DFT (r2SCAN) run on an O vacancy with added F near the interface of HfO2/SiO2 on Si(001) (model 2), 0.0 Å into the Si from interface 1, the upper (001) face of Si against SiO2 (remark: one site in one model; shallow levels aren't counted) finished: thermodynamically stable charge state with the Fermi level at the Si valence band maximum = 1 e, most stable charge state for a Fermi level at the Si conduction-band edge = -1 e
HISS run on quartz (silica) (space group P3_221, trigonal), Zr atom occupying a Si lattice site adjacent to interstitial O (Zr(Si)–O(i)), net magnetization 2 μB (q = +2), 1 μB (q = +1) (remark: it has rearranged away from the named sites) finished: mass-weighted structural difference ΔQ = (Σ mi ΔR_i²)^½ between charge states +2 and +1 = 8.43 amu^½ Å, peak atomic displacement for the +2/+1 charge-state pair = 1.15 Å
r2SCAN-D4//ωB97X-D3(BJ) run on gaseous MoCl(NCMe)2⁺, quintet, rearranged, cation of: bis(acetonitrile)chloromolybdenum finished: spin-state splitting E_triplet − E_quintet (no ZPE) = 0.24 eV
LAK on r2SCAN geometries run on amorphous form of In2O3, O atom (bonded to 4 In; 3.04 Å from the defect) (the lower in coupling of 2 such) at an O vacancy holding one H (charge +1; as H on metal; the missing O was bonded to 4 In; nearest metals In at 2.0 Å, In at 2.4 Å, In at 2.5 Å, In at 2.6 Å and In at 3.4 Å) (remark: such values missed their lab check; a learned potential made the glass) finished: NQCC C_Q for ¹⁷O = 1.04 MHz
ωB97M(2) with measured sublimation enthalpies run on the reaction Cu(hfac)(cod)(g) + 8 O3(g) + 5/2 H2(g) → Cu(s) + cod(g) + 5 CO2(g) + 8 O2(g) + 6 HF(g), cod: 1,5-cyclooctadiene, hfac: hexafluoroacetylacetonate (remark: the same calculation in ωB97M-V missed its lab check) finished: ΔHr at 298 K = -34.76 eV
PBEsol ΔSCF on HSE06 geometries run on SiO2/Si0.5Ge0.5(001) stack with the Si0.5Ge0.5 coherently strained to silicon, O atom (bonded to 2 Si at 1.65 Å with an angle of 127°; 2.5 Å from the defect's centre; 1.4 Å into the Si0.5Ge0.5 from the interface) at interstitial H (charge 0; spin moment 1 μB; 0.6 Å into the amorphous SiO2 from the interface) in a stack (remark: atoms' shifts narrowly missed their lab check; one small model of the interface; the alloy is an ordered stand-in; includes a wider rearrangement of the stack) finished: O 1s ΔBE, initial-state part (with defect minus without, same atom) = 0.38 eV, ΔEB^final(O 1s), screening term only, vs. the same atom without the defect = -0.11 eV
DFT (r2SCAN) run on VN (vanadium nitride) (space group P-6m2, hexagonal), In diffusing by the vacancy mechanism, begun from In on an N site and an N vacancy, lowest pair configuration with In relocated to an V site (remark: not checked against measurements; a structure wasn't relaxed in its final electronic state; the host rearranges differently round the pair and the lone vacancy) finished: solute–vacancy binding energy (positive = attractive) = 1.24 eV
HSE06 ΔSCF on r2SCAN+rVV10 geometries run on amino-functionalized (001) facet of monoclinic-phase HfO2, carrying 3.8 NH2 bridges and 3.8 OH bridges per nm², surface N atom (bonded to 2 H, and to O of the adsorbate; 1.2 Å above the adsorbate-free surface's top heavy atom) beside reacted atomic O (turned into H2NO (with NH2 from the slab, on Hf)), surface concentration Γ = 0.95 nm⁻² (remark: its lab check passed, but had no case like this; the surface is metastable, as it has a lower form; other products may be lower) finished: N 1s BE (vs. E_vac of the adsorbate-free surface, one-point calibration to experiment) = 404.77 eV
RPBE on r2SCAN geometries run on ZrN (zirconium nitride) (space group Fm-3m, cubic), La diffusing by the vacancy mechanism, substitutional on the Zr site, paired with V_Zr (remark: not checked against measurements) finished: solute–vacancy binding energy (positive = attractive) = 0.05 eV
rev-vdW-DF2 run on MoF5 adsorbed on Si-terminated Mo3Si(110) precovered with 14.8 H per nm², slab cell with a surface area of 1.35 nm² (remark: this method missed its lab check on clean surfaces; the layer rearranges into a higher form than its reference, and a lower one may exist; it may split as it lands) finished: adsorption energy (negative values indicate binding) = -2.64 eV
DFT (r2SCAN) run on amorphous In-Ga-Zn-O (In:Ga:Zn = 3:2:1), O atom (bonded to 2 In and 1 Ga; to 3 In and 1 Ga without the defect; 3.86 Å from the defect) at an O vacancy with one H 2.3 Å away (charge -1; as H on metal; the missing O was bonded to 2 In and 2 Ga; the metals nearest to the vacant site are In at 1.8 Å, Ga at 2.2 Å, In at 2.4 Å, Ga at 2.4 Å and In at 2.8 Å) (remark: not checked against measurements; a learned potential made the glass; metals trap two of the electrons, and in HSE06 such forms are almost never as stable as charge +1; without the cell's charged background, about 0.2 eV higher per unit of positive charge; with the core hole its sign may differ) finished: initial-state O 1s binding energy relative to the average for oxygen in the defect-free film = 0.19 eV, initial-state chemical shift of the O 1s XPS binding energy from the same atom's defect-free value = -0.11 eV
ωB97M-V//ωB97X-D3(BJ) run on gas-phase dissociation La(NH2)(NMe2)2⁺ → La(NMe2)2⁺ + NH2 (remark: not checked against measurements) finished: 0 K dissociation energy = 1.95 eV
RPBE//rev-vdW-DF2 run on reaction SiH3CH3* → CH3* + SiH3* on Si-terminated CoSi2(111) precovered with 4.0 (Cp) per nm², slab cell with a surface area of 1.49 nm² (remark: the layer has a lower arrangement that the search missed; the barrier may be too high, as the path starts above the reactants' lowest state; a structure isn't fully relaxed; the barrier may be too low, as DFT didn't follow the whole path; the reactant is unbound in this method, so this means little) finished: barrier height from the adsorbed reactant to the transition state = 3.07 eV
HSE06-D3(BJ)//r2SCAN+rVV10 run on fluorinated alpha-Al2O3(0001), 10.2 F/nm², reaction Al* + 3 F* + 3 H2O(g) → Al vacancy + Al(OH)3(g) + 3 HF(g) at a top Al atom (originally bonded to 3 F and 3 O), rebuilt surface, 1.37 nm² simulation cell (remark: r2SCAN+rVV10 missed its lab check on which materials etch; the surface has many rebuilt forms, and lower ones may exist) finished: total reaction energy per atom removed = 5.94 eV
PBEsol on HSE06 geometries run on layer of SiO2 on top of Si3N4, N dangling bond (backed by two Si) (charge -1; 4.4 Å into the amorphous Si3N4 from the interface; nearest its centre are N at 0.0 Å, Si at 1.6 Å and Si at 1.6 Å) in a stack (remark: atoms' shifts narrowly missed their lab check; one small model of the interface) finished: defect-induced initial-state ΔEB(N 1s) for one atom at a distance of 0.0 Å from the defect center = -2.22 eV, defect-induced initial-state Si 2p binding-energy shift for one atom 1.6 Å from the defect center (lower-valued of 2 site types at that distance) = -1.24 eV, initial-state contribution to the defect-induced Si 2p binding-energy shift ΔEB of an individual atom 1.6 Å from the defect center (algebraically higher of 2 distinct shifts at that distance) = -1.12 eV, defect-induced initial-state ΔEB(N 1s) for one atom at a distance of 2.7 Å from the defect center = -0.77 eV, defect-induced initial-state ΔEB(N 1s) for one atom at a distance of 2.8 Å from the defect center = -0.80 eV, mean initial-state N 1s core-electron binding energy shift (ΔCEBE) induced by the defect on 4 atoms lying 2.9 Å from its centre, the lower in value of 2 classes at that radius = -0.70 eV
HSE06-D3(BJ)//r2SCAN+rVV10 run on bulk CdF2 crystal (space group Fm-3m), etch reaction CdF2(s) + 2 H(Me2amd)(g) → Cd(Me2amd)2(g) + 2 HF(g) (Me2amd = N,N'-dimethylacetamidinate) (remark: only r2SCAN+rVV10 has a lab check's verdict) finished: total reaction energy per atom removed = 2.73 eV